Calculated properties

| compound | case | method | remark | K_VRH [GPa] | G_VRH [GPa] |
|---|---|---|---|---|---|
| HfO2 in the polar orthorhombic Pca2_1 structure with Al replacing 12.5% and Ce replacing 6.25% of the cations, charge-balanced by vacancies on 3.12% of the O sites | stress-free, Hf26Al4Ce2O62 SQS supercell, one configuration | HSE06 | not checked against measurements; the polar phase is strongly distorted; uncertain, as one strain is very soft | 144 | 74 |
| polar orthorhombic (Pca21) HfO2 with La on 12.5% of the cation sites and Nb on 12.5% of the cation sites | stress-free, one quasi-random Hf24La4Nb4O64 cell | PBEsol | not checked against measurements | 151 | 82 |
| polar orthorhombic ZrO2 (space group Pca2_1) with 12.5% of the cations replaced by Y and 12.5% by Ta | stress-free, Zr24Y4Ta4O64 SQS supercell, one configuration | r2SCAN | not checked against measurements | 181 | 98 |
| tetragonal (P42/nmc) Hf0.5Zr0.5O2 with Ba on 6.25% of the cation sites and compensating vacancies on 3.12% of the O sites | stress-free, one quasi-random Hf15Zr15Ba2O62 cell | r2SCAN+rVV10 | not checked against measurements; the tetragonal cell is distorted, and is tetragonal only on average | 187 | 59 |
| polar Pca2₁ ZrO2 with cation-site Ta and anion-site N fractions of 3.12% and 1.56% respectively | stress-free, Zr31TaO63N SQS supercell, one configuration | r2SCAN | not checked against measurements | 205 | 107 |
| Y,Ce-codoped m-Hf0.5Zr0.5O2 (P21/c), 12.5% Y and 6.25% Ce per cation site, compensating V_O on 3.12% of O sites | stress-free, Hf13Zr13Y4Ce2O62 SQS supercell, one configuration | r2SCAN+rVV10 | not checked against measurements; the monoclinic phase is strongly distorted | 141 | 76 |
| tetragonal P42/nmc phase of HfO2 with Y (12.5% of cation sites) and Ti (6.25% of cation sites), charge-balanced by vacancies on 3.12% of the O sublattice | stress-free, Hf26Y4Ti2O62 SQS supercell, one configuration | r2SCAN+rVV10 | not checked against measurements; the tetragonal cell is distorted, and is tetragonal only on average | 216 | 64 |
| ZrO2 with the monoclinic P21/c structure, Fe acceptors on 18.8% of the cation sublattice, O-site vacancies (4.69%) providing charge compensation | stress-free, Zr26Fe6O61 SQS supercell, one configuration | r2SCAN+rVV10 | not checked against measurements; an electronic state is unsure | 177 | 78 |
| HfO2 with the monoclinic P21/c structure, Yb acceptors on 12.5% of the cation sublattice, O-site vacancies (3.12%) providing charge compensation | stress-free, Hf28Yb4O62 SQS supercell, one configuration | r2SCAN+rVV10 | not checked against measurements | 199 | 94 |
| ZrO2 in the polar orthorhombic Pca2_1 structure with Al replacing 6.25% and Gd replacing 6.25% of the cations, charge-balanced by vacancies on 3.12% of the O sites | stress-free, Zr28Al2Gd2O62 SQS supercell, one configuration | LDA | not checked against measurements; a more distorted form of the stress-free polar phase is lower | 199 | 85 |
| m-phase ZrO2 (P21/c) containing aluminum at 12.5% and tungsten at 6.25% of all cations | stress-free, Zr26Al4W2O64 SQS supercell, one configuration | r2SCAN+rVV10 | not checked against measurements | 195 | 76 |